{"compound": "quartz (SiO2)", "space_group": "P3_221, No. 154", "system": "copper–aluminum complex (Cu(i)–Al(Si)), charge +1, C1 symmetry, local vibrational mode: the highest of 2, mostly of atoms other than the defect's Al, in a phonon gap", "method": "HSE06 at r²SCAN's lattice", "remark": "its lab check passed, but had no case like this", "harmonic wavenumber [cm-1]": 980}